With PBEsol ΔSCF on r2SCAN+rVV10 geometries, we obtain for a surface Mo atom (bonded to O and 10 Mo, and to Cl of the adsorbate; 1.1 Å below the adsorbate-free surface's top heavy atom; one of 2 alike) beside reacted SiH2Cl2 (split into ClH2Si (on O) and Cl (on Mo)) on Mo(110) slab with a p(2×1) array of O adatoms in threefold-coordinated hollows (½ monolayer) (areal coverage of 0.89 per square nanometer) (remark: its lab check passed, but had no case like this; other products may be lower) a BE(Mo 3d5/2) relative to the Fermi edge with single-line experimental calibration of 228.06 eV and a molybdenum 3d5/2 core-electron binding energy shift (ΔCEBE) from the same level in the substrate of 0.16 eV.